When Fe2Ni (Immm, #71) is calculated with BEEF-vdW, the magnetic moment per atom is 1.9 Bohr magnetons per atom.